{"formula": "Ta2NbWC3", "sg": "R3m", "xc": "r2SCAN meta-GGA", "electronic DOS in a window of about ±0.4 eV centered on the Fermi energy [states/eV per atom]": 0.352}
{"formula": "TiSe3", "sg": "P21/m", "case": "Te substituting for Se (site 3 of 3), 1 in 24", "xc": "rVV10", "electronic DOS in a window of about ±0.4 eV centered on the Fermi energy [states/eV per atom]": 0.255}
{"formula": "C5NbSi4", "sg": "I-4m2", "case": "neutral C-on-Si antisite (site 2 of 2), 50-atom simulation cell", "xc": "HSE06 hybrid DFT", "electronic DOS in a window of about ±0.4 eV centered on the Fermi energy [states/eV per atom]": 0.177}
{"formula": "Co2NiPt6", "sg": "Fmmm", "xc": "r2SCAN meta-GGA", "electronic DOS in a window of about ±0.4 eV centered on the Fermi energy [states/eV per atom]": 0.810, "spin polarization around the Fermi energy [%]": -50.54, "maximum spin magnetic moment on a single atom [μB]": 2.266}
{"formula": "AgAuBaMg2", "sg": "I4mm", "xc": "HSE06 hybrid DFT", "electronic DOS in a window of about ±0.4 eV centered on the Fermi energy [states/eV per atom]": 0.451}
{"formula": "CNNb2", "sg": "Cmc2_1", "case": "substitutional B impurity at the N site, 1/8 substitution", "xc": "DFT (PBEsol)", "electronic DOS in a window of about ±0.4 eV centered on the Fermi energy [states/eV per atom]": 0.595}
{"formula": "Si10TiW4", "sg": "I4/mmm", "case": "substitutional Cr impurity at the W site (site 1 of 2), x_Cr = 25%", "xc": "DFT-LDA", "electronic DOS in a window of about ±0.4 eV centered on the Fermi energy [states/eV per atom]": 0.221}
{"formula": "MoIrSi", "sg": "Pnma", "case": "neutral Si vacancy, 24-atom cell", "xc": "HSE06 hybrid DFT", "electronic DOS in a window of about ±0.4 eV centered on the Fermi energy [states/eV per atom]": 0.456}
{"formula": "Ir2PdY4", "sg": "R-3m", "xc": "vdW-DF-cx", "electronic DOS in a window of about ±0.4 eV centered on the Fermi energy [states/eV per atom]": 0.528}
{"formula": "Ag8Al7Sn", "sg": "C2/m", "case": "small pair separation", "xc": "DFT (PBEsol)", "electronic DOS in a window of about ±0.4 eV centered on the Fermi energy [states/eV per atom]": 0.300}
{"formula": "AuW", "sg": "Pm-3m", "xc": "TPSS", "electronic DOS in a window of about ±0.4 eV centered on the Fermi energy [states/eV per atom]": 1.188}
{"formula": "SnGe11", "sg": "Pmm2", "case": "neutral Ge vacancy (site 2 of 7), 24-atom cell", "xc": "optB88-vdW", "electronic DOS in a window of about ±0.4 eV centered on the Fermi energy [states/eV per atom]": 0.209}
{"formula": "ordered Hf0.5Ti0.5NiGe2", "sg": "P4mm", "case": "neutral Hf-on-Ni antisite, 32-atom simulation cell", "xc": "HSE06 hybrid DFT", "electronic DOS in a window of about ±0.4 eV centered on the Fermi energy [states/eV per atom]": 0.400}
{"formula": "HfFe6Ga6", "sg": "Immm", "case": "neutral Hf-on-Ga antisite (site 1 of 3), 26-atom cell", "xc": "BEEF-vdW", "electronic DOS in a window of about ±0.4 eV centered on the Fermi energy [states/eV per atom]": 0.620, "spin polarization around the Fermi energy [%]": -23.01, "net spin magnetic moment per cell [μB]": 20.73, "maximum spin magnetic moment on a single atom [μB]": 1.963}
{"formula": "Cu2MoPt3", "sg": "P4/mmm", "xc": "DFT-LDA", "electronic DOS in a window of about ±0.4 eV centered on the Fermi energy [states/eV per atom]": 0.677}
{"formula": "Al8Co4Cu3Ir", "sg": "Pmm2", "case": "substitutional Pd impurity at the Cu site (next to 8 Al, 5 Cu and 1 Ir), 1/6 substitution", "xc": "HSE03", "electronic DOS in a window of about ±0.4 eV centered on the Fermi energy [states/eV per atom]": 0.236, "spin polarization around the Fermi energy [%]": 1.77, "net spin magnetic moment per cell [μB]": 6.627, "maximum spin magnetic moment on a single atom [μB]": 1.285}
{"formula": "Ca2Cu3Ge", "sg": "P6_3/mmc", "xc": "HSEsol", "electronic DOS in a window of about ±0.4 eV centered on the Fermi energy [states/eV per atom]": 0.337}
{"formula": "MoNbS6W", "sg": "P3m1", "case": "substitutional Se impurity at the S site (site 1 of 6), 1/24 substitution", "xc": "mBEEF", "electronic DOS in a window of about ±0.4 eV centered on the Fermi energy [states/eV per atom]": 0.249}
{"formula": "Pt2RuTa", "sg": "P4/mmm", "xc": "AM05", "electronic DOS in a window of about ±0.4 eV centered on the Fermi energy [states/eV per atom]": 0.535}
{"formula": "HfTi2VSi8", "sg": "P1", "xc": "HISS", "electronic DOS in a window of about ±0.4 eV centered on the Fermi energy [states/eV per atom]": 0.237}
{"formula": "Si5Sn", "sg": "Cmc2_1", "case": "neutral interstitial Li, 36-atom simulation cell", "xc": "HSE06 hybrid DFT", "electronic DOS in a window of about ±0.4 eV centered on the Fermi energy [states/eV per atom]": 0.144}
{"formula": "chromium", "sg": "Im-3m", "case": "substitutional Lu, 1/32 substitution", "xc": "HSEsol", "electronic DOS in a window of about ±0.4 eV centered on the Fermi energy [states/eV per atom]": 0.414}
{"formula": "BaPt2", "sg": "Fd-3m", "case": "Fe substituting for Pt, 1 in 16", "xc": "DFT (PBEsol)", "electronic DOS in a window of about ±0.4 eV centered on the Fermi energy [states/eV per atom]": 0.557, "spin polarization around the Fermi energy [%]": -18.17, "net spin magnetic moment per cell [μB]": 2.431, "maximum spin magnetic moment on a single atom [μB]": 2.729}
{"formula": "LaMgRhSi2", "sg": "I-4m2", "case": "substitutional Bi impurity at the Si site, 1/10 substitution", "xc": "DFT (PBEsol)", "electronic DOS in a window of about ±0.4 eV centered on the Fermi energy [states/eV per atom]": 0.442}
{"formula": "F6Li2W", "sg": "P-31m", "case": "neutral interstitial O, 27-atom simulation cell", "xc": "r2SCAN+rVV10", "electronic DOS in a window of about ±0.4 eV centered on the Fermi energy [states/eV per atom]": 0.573}
{"formula": "FePtTa4", "sg": "P4/mcc", "case": "neutral missing Fe atom, 24-atom simulation cell", "xc": "DFT (PBEsol)", "electronic DOS in a window of about ±0.4 eV centered on the Fermi energy [states/eV per atom]": 0.980}
{"formula": "ScAgZn2", "sg": "Fm-3m", "case": "neutral Ag vacancy, 32-atom cell", "xc": "r2SCAN-L", "electronic DOS in a window of about ±0.4 eV centered on the Fermi energy [states/eV per atom]": 0.455}
{"formula": "Al3CaFe2", "sg": "Cmcm", "case": "neutral missing Al atom (8-fold site), 24-atom simulation cell", "xc": "HSE12s", "electronic DOS in a window of about ±0.4 eV centered on the Fermi energy [states/eV per atom]": 0.326, "spin polarization around the Fermi energy [%]": -5.16, "net spin magnetic moment per cell [μB]": 20.11, "maximum spin magnetic moment on a single atom [μB]": 2.876}
{"formula": "Au3V2", "sg": "P4/nmm", "xc": "r2SCAN meta-GGA", "remark": "not the ground state", "electronic DOS in a window of about ±0.4 eV centered on the Fermi energy [states/eV per atom]": 0.699, "spin polarization around the Fermi energy [%]": 37.70, "maximum spin magnetic moment on a single atom [μB]": 2.087}
{"formula": "Cu6Ni", "sg": "P-1", "xc": "vdW-DF3-opt1", "electronic DOS in a window of about ±0.4 eV centered on the Fermi energy [states/eV per atom]": 0.472}
{"formula": "C14 Laves phase Co2Ta", "xc": "HSE06 hybrid DFT", "electronic DOS in a window of about ±0.4 eV centered on the Fermi energy [states/eV per atom]": 0.436, "spin polarization around the Fermi energy [%]": 8.34, "maximum spin magnetic moment on a single atom [μB]": 2.211}
{"formula": "Hf2Ni2Si3Zr", "sg": "C2/m", "case": "substitutional Ga impurity at the Si site (next to 1 Hf, 3 Ni, 1 Si and 4 Zr), x_Ga = 16.7%", "xc": "DFT-LDA", "electronic DOS in a window of about ±0.4 eV centered on the Fermi energy [states/eV per atom]": 0.608}